compound; symmetry; system; theory; E_form [eV]
BaPd2SnSb; P4/nmm; neutral Ba vacancy, 30-atom cell, from the pure elements; PET-MAD-S 1.6 (machine-learned potential); 3.90